{"compound": "diamond (carbon)", "system": "(Mg_{C} + Be_{C}) complex, charge 0, spin 1, about C3v symmetry, nucleus: Mg with 1 Be at 1.90 Å and 6 C at 2.00 to 2.18 Å, part of the defect, 2.0 Å from the atom with the most spin", "method": "PBEsol on HSE06 geometries", "²⁵Mg quadrupolar coupling constant CQ [MHz]": -14.4, "local spin population from Voronoi analysis [electrons]": 0.095}